DFT results

[MACE-MPA-0 (machine-learned potential)] rhombohedral Cu3 Mo3 Rh2 (R32, #155): heat of formation = 0.17 eV atom⁻¹